Computed values

| Crystal | Case | Method | Remark | Result |
|---|---|---|---|---|
| graphite(0001) | one impact of a neutral 14 eV Ar atom, incident at 45° from the normal, on a line that passes 1.90 Å from C at the top and 0.92 Å from C at the top, slab at 0 K, depths below the host's highest atom, negative above it | r2SCAN molecular dynamics | one trajectory, not a mean | ΔPE at 58.6 fs 4.93 eV; ΔPE at 70.8 fs 4.19 eV; ΔPE at 82.8 fs 4.47 eV; ΔPE at 94.8 fs 3.87 eV; ΔPE at 106.8 fs 4.37 eV; ΔPE at 147.7 fs 3.71 eV |
| Pt(111) without adsorbates | one impact of a neutral 4 eV Xe atom, θ_i = 45° from the normal, impact parameters b_1 = 1.71 Å and b_2 = 0.47 Å (both top-layer Pt), T_s = 0 K, depth = 0 at the topmost host atom, negative above | r2SCAN molecular dynamics | one trajectory, not a mean | ΔPE at 472.2 fs 0.59 eV |
| Si₀.₅Ge₀.₅(100)-p(2×2) (clean, buckled dimers) | recoil ejection of Ge from the surface, kick along the outward normal to the Ge atom, which has 2 Ge-Ge and 1 Ge-Si bonds to the surface and is outermost, 1.22 nm² cell at 0 K, one trajectory after a recoil of 7.518 eV | r2SCAN molecular dynamics | - | ΔPE at 131.34 fs 5.85 eV; ΔPE at 171.09 fs 6.13 eV |
| amorphous SiO₂ surface with a free OH density of 1.4 nm⁻² | one impact of a neutral 5 eV H atom, normal impact, in-plane distance from the aim point 0.34 Å for O (depth 0.6 Å) and 1.46 Å for Si (depth 1.2 Å), sample at 0 K, depths referenced to the topmost host atom, negative outward | r2SCAN molecular dynamics | one trajectory, not a mean; a learned potential made the glass | ΔPE at 0.3 fs -0.02 eV; ΔPE at 2.3 fs 0.04 eV; ΔPE at 4.4 fs 0.48 eV; ΔPE at 6.7 fs 1.62 eV; ΔPE at 8.2 fs 3.77 eV; ΔPE at 9.9 fs 1.49 eV |
| bare Si(100), with buckled dimers (p(2×2)) | one impact of a neutral 75 eV Ar atom, incident along the normal, aimed at a point 0.1 Å from the highest Si atom, on a line that passes 0.10 Å from Si at the top and 1.82 Å from Si 1.4 Å below the top, slab at 0 K, depths below the host's highest atom, negative above it | r2SCAN molecular dynamics | one trajectory, not a mean | ΔPE at 0.7 fs 0.02 eV; ΔPE at 4.1 fs 0.19 eV; ΔPE at 7.5 fs 1.12 eV; ΔPE at 11 fs 3.98 eV; ΔPE at 14.7 fs 23.51 eV; ΔPE at 16.4 fs 29.70 eV |
| W(100) without adsorbates | one impact of a neutral 25 eV He atom, normally incident, aimed 1.27 Å from a top-layer W atom and 1.01 Å from one 1.5 Å deep, substrate temperature 0 K, depths relative to the highest substrate atom, negative above it | r2SCAN molecular dynamics | one trajectory, not a mean | ΔPE at 0.4 fs 0.04 eV; ΔPE at 2.2 fs 0.15 eV; ΔPE at 4.1 fs 0.45 eV; ΔPE at 6 fs 1.24 eV; ΔPE at 8 fs 4.29 eV; ΔPE at 10.1 fs 7.05 eV |
| β-Si₃N₄(0001) with surface densities of 6.0 nm⁻² for OH and 6.0 nm⁻² for NH | recoil ejection of Si(OH) from the surface, individual trajectory after a 22.09 eV surface-normal kick toward the vacuum on Si(OH) as a whole, linked to the slab by 3 Si–N bonds, its Si located 1.31 Å below the uppermost atom, 1.50 nm² cell at 0 K | r2SCAN molecular dynamics | - | ΔPE at 5.58 fs 2.30 eV; ΔPE at 11.2 fs 5.81 eV; ΔPE at 17.85 fs 9.29 eV; ΔPE at 26.11 fs 11.92 eV; ΔPE at 35.83 fs 13.96 eV; ΔPE at 47.36 fs 14.94 eV |
| bare Cu(111) | one impact of a neutral 5 eV Cl atom, incident along the normal, aimed at a point 0.1 Å from the highest Cu atom, on a line that passes 0.10 Å from Cu at the top and 1.36 Å from Cu 2.1 Å below the top, slab at 0 K, depths below the host's highest atom, negative above it | r2SCAN molecular dynamics | the total energy wasn't well conserved; one trajectory, not a mean | ΔPE at 1.3 fs -1.69 eV; ΔPE at 11.5 fs -2.65 eV; ΔPE at 21.1 fs -2.90 eV; ΔPE at 30.8 fs 2.65 eV; ΔPE at 41.4 fs -2.24 eV; ΔPE at 67.6 fs 0.45 eV |
| bare Mo(110) | one impact of a neutral 15 eV Ar atom, incident along the normal, aimed at a point 0.1 Å from the middle of the widest gap between the top atoms, on a line that passes 1.56 Å from Mo at the top and 1.72 Å from Mo at the top, slab at 0 K, depths below the host's highest atom, negative above it | r2SCAN molecular dynamics | one trajectory, not a mean | ΔPE at 187.1 fs 6.51 eV |
| initially adsorbate-free TiN(100) slab with F added at an areal density of 16.8 nm⁻² | recoil ejection of F from the surface, PKA: outermost F with 1 F–Ti bond to the surface, E_PKA = 6.123 eV, direction: outward normal, cell: 0.71 nm², temperature: 0 K, one trajectory | r2SCAN molecular dynamics | the fragment may still share charge with the slab where its flight was stopped | ΔPE at 7.14 fs 1.45 eV; ΔPE at 15.72 fs 3.01 eV; ΔPE at 24.42 fs 3.92 eV; ΔPE at 36.8 fs 4.41 eV; ΔPE at 50.74 fs 4.45 eV |
| hydroxylated α-Al2O3(1-102), with 4.1 terminal OH and 4.1 bridging OH per nm² | recoil ejection of OH from the surface, 6.946 eV center-of-mass recoil of OH along the outward normal, with its O atom 0.75 Å below the highest atom and 1 O-Al bond to the substrate, cell area 1.22 nm², T = 0 K, one trajectory | r2SCAN molecular dynamics | - | ΔPE at 6.26 fs 1.26 eV; ΔPE at 13.44 fs 2.83 eV; ΔPE at 21.89 fs 4.02 eV; ΔPE at 30.89 fs 4.83 eV; ΔPE at 42.89 fs 5.40 eV |
| pristine monoclinic HfO₂(1̄11) | recoil ejection of Hf from the surface, Hf atom 0.91 Å below the topmost atom, with 6 Hf-O bonds to the surface, 17.38 eV recoil along the outward surface normal, 1.31 nm² cell, 0 K, single trajectory | r2SCAN molecular dynamics | - | ΔPE at 143.48 fs 13.48 eV; ΔPE at 187.42 fs 14.11 eV; ΔPE at 246.3 fs 14.21 eV |
| clean Ge(100)-p(2×2) with buckled dimers | recoil ejection of Ge from the surface, kick 25° from the outward normal at a random open azimuth to the Ge atom, which has 3 Ge-Ge bonds to the surface and is outermost, 1.28 nm² cell at 0 K, one trajectory after a recoil of 6.147 eV | r2SCAN molecular dynamics | - | ΔPE at 14.36 fs 0.81 eV; ΔPE at 32.57 fs 2.54 eV; ΔPE at 52.31 fs 3.71 eV; ΔPE at 81.89 fs 4.41 eV; ΔPE at 118.94 fs 4.86 eV; ΔPE at 172.85 fs 5.26 eV |
| bare Au(111) | recoil ejection of Au from the surface, kick along the outward normal to the Au atom, which has 9 Au-Au bonds to the surface and is outermost, 0.87 nm² cell at 0 K, one trajectory after a recoil of 4.587 eV | r2SCAN molecular dynamics | - | ΔPE at 252.41 fs 3.96 eV; ΔPE at 330.41 fs 4.08 eV |